Computed values

When the reaction [C5H14NSi]* + HfI4 → I* + [C5H14NSi]HfI3* at a full inhibitor layer of (dimethylamino)trimethylsilane (bound by SiMe3(NMe2) → SiC5H14N* + ½ H2; 2.0 per nm²) on bare W(110) surface (A = 1.48 nm² per cell) is calculated with optB88-vdW//r2SCAN+rVV10 (remark: not checked against measurements; the top may be a constrained point on the way into the layer), the transition-state energy (relative to the separated reactants) is 0.66 eV and the activation barrier (from the adsorbed state) is 1.29 eV. We ran optB88-vdW//r2SCAN+rVV10 on the reaction [C2H3O2]* + Hf(NO3)4 → NO3* + [C2H3O2]Hf(NO3)3 at a full inhibitor layer of acetic acid (bound by AcOH + NH2* → C2H3O2* + NH3; 4.3 per nm²) on amorphous Si₃N₄ surface with 4.3 NH₂ nm⁻² and 4.3 NH nm⁻² (A = 1.16 nm² per cell) (remark: not checked against measurements; from a constrained structure, not a true saddle; its edge-sharing tetrahedra may be unusually reactive; one patch of a glass that a learned potential made; the slab has a lower form) and found that its transition-state energy (relative to the separated reactants) is 1.25 eV and its activation barrier (from the adsorbed state) is 2.66 eV. When the reaction RuCp2 → C10H9Ru* + H* (by C-H scission; RuCp2 = bis(cyclopentadienyl)ruthenium) at a full inhibitor layer of bis(dimethylamino)dimethylsilane (bound by SiMe2(NMe2)2 → SiC6H17N2* + ½ H2; 1.9 per nm²) on bare Ru(0001) surface (A = 1.57 nm² per cell) is calculated with rev-vdW-DF2//r2SCAN+rVV10 (remark: not checked against measurements; an unconfirmed saddle; the inhibitors move aside, over an unknown barrier), the transition-state energy (relative to the separated reactants) is 0.84 eV, the activation barrier (from the adsorbed state) is 1.50 eV and the shift of the transition-state energy by the inhibitor (inhibited less uninhibited surface, each at its best site) is 2.56 eV. When the reaction SiH4 → SiH3* + H* on OH-terminated amorphous Al₂O₃ (7.2 OH nm⁻²) (A = 1.11 nm² per cell) is calculated with rev-vdW-DF2//r2SCAN+rVV10 (remark: r2SCAN+rVV10 missed its lab check on barriers; one patch of a glass that a learned potential made; the slab has a lower form), the transition-state energy (relative to the separated reactants) is 0.57 eV. We ran r2SCAN+rVV10 on the reaction Si-CH3 + HBr → Si-Br + CH4 of one molecule with one Si-CH3 bond in hydrogenated amorphous silicon carbon nitride (SiCN:H) with 39 at.% H (model composition Si₃₆N₂₂C₂₈H₅₄) (scissile bond of 1.87 Å chosen to give a low-energy product, attacked Si center bearing 2 N and 2 C, departing C bearing 3 H and 1 Si, angled 110°, 111° and 113° from that bond) (remark: barely checked against measurements; the glass is a bond-switching model; probably about 0.2 eV too low, to judge by coupled cluster on molecules) and found that its transition-state energy (relative to the free gas and the empty glass) is 0.77 eV and its activation barrier (from the molecule's lowest state beside the bond) is 0.51 eV. We ran r2SCAN+rVV10 on the reaction O-H* + CoCp2 → O-Co(C5H5)* + CpH (CoCp2 = bis(cyclopentadienyl)cobalt) at a full inhibitor layer of bis(dimethylamino)dimethylsilane (bound by SiMe2(NMe2)2 + H* → SiC4H12N* + C2H7N; 0.7 per nm²) on amorphous SiO₂ with a methylated surface, used as a model of SiOCH, having 2.8 Si-CH₃ and 1.4 OH per square nanometer (A = 1.45 nm² per cell) (remark: not checked against measurements; from a constrained structure, not a true saddle; one patch of a glass that a learned potential made; the slab may have a lower form) and found that its transition-state energy (relative to the separated reactants) is 1.16 eV, its activation barrier (from the adsorbed state) is 1.76 eV and its shift of the transition-state energy by the inhibitor (inhibited less uninhibited surface, each at its best site) is 0.65 eV. We ran optB88-vdW//r2SCAN+rVV10 on the reaction [C6H6N]* + MoO2Cl2 → Cl* + [C6H6N]MoO2Cl at a full inhibitor layer of aniline (bound by aniline + OH* → C6H6N* + H2O; 4.2 per nm²), less one molecule per cell, on amorphous HfO2 with 6.7 OH per nm² (1.19 nm² cell) (remark: not checked against measurements; from a constrained structure, not a true saddle; one patch of a glass that a learned potential made; the constraint may raise the top) and found that its transition-state energy (relative to the separated reactants) is -0.14 eV and its activation barrier (from the adsorbed state) is 1.00 eV. We ran r2SCAN on r2SCAN+rVV10 geometries on the reaction Ti-O + H2 → Ti-H + H-O of one molecule with one Ti-O bond in amorphous TiO2 (at one 1.92 Å bond picked as typical, with the attacked Ti bonded to 6 O, and the leaving O to 3 Ti at angles of 102° and 160° to the bond) (remark: barely checked against measurements; a learned potential made the glass; probably about 0.2 eV too low, to judge by coupled cluster on molecules; the search is unsure in glasses with a metal; reducing the cations instead may be far more favourable; the attacked bond doesn't fully break) and found that its transition-state energy (relative to the free gas and the empty glass) is 2.30 eV and its activation barrier (from the molecule's lowest state beside the bond) is 1.81 eV.